We ran r2SCAN on AuZr5Sb3 (P6_3/mcm, hexagonal) and found that its real part of the relative permittivity at 633 nm is 0.30 and its imaginary part of the relative permittivity at 633 nm is 19.